Simulation summary

crystal  symmetry  functional  result
RbPb2BiCl8  P2/m  r2SCAN+rVV10  electron effective mass mn* (density of states) 1.9 m0; effective DOS Nc (T = 300 K) 6.4e+19 cm^-3; energy separation to the next conduction band 0.02 eV; hole eff. mass 1.0 m0; valence-band density-of-states effective mass 0.98 m0; effective valence band density of states (300 K) 2.4e+19 cm^-3
CaGeBr  R-3m  r2SCAN+rVV10  electron effective mass mn* (density of states) 1.0 m0; effective DOS Nc (T = 300 K) 2.6e+19 cm^-3; energy separation to the next conduction band 1.06 eV; hole eff. mass 0.63 m0; valence-band density-of-states effective mass 0.63 m0; effective valence band density of states (300 K) 1.3e+19 cm^-3
Gd2S3-type scandia  -  r²SCAN  electron effective mass mn* (density of states) 0.86 m0; effective DOS Nc (T = 300 K) 2e+19 cm^-3; energy separation to the next conduction band 0.46 eV; hole eff. mass 1.6 m0; valence-band density-of-states effective mass 3.4 m0; effective valence band density of states (300 K) 1.6e+20 cm^-3
Ba2FeS3  Pnma  r2SCAN+rVV10  electron effective mass mn* (density of states) 13 m0; effective DOS Nc (T = 300 K) 1.1e+21 cm^-3; ΔE to next CB (same spin) 0.00 eV; hole eff. mass 4.4 m0; valence-band density-of-states effective mass 3.6 m0; effective valence band density of states (300 K) 1.7e+20 cm^-3